DFT results

Q: What does BEEF-vdW give for an iron-for-manganese substitution in Heusler MnIr$_{2}$Ga (1 of 8 replaced) (remark: doubtful: it includes the strain energy of another functional's geometry)?
A: The substitution energy is 0.4 eV.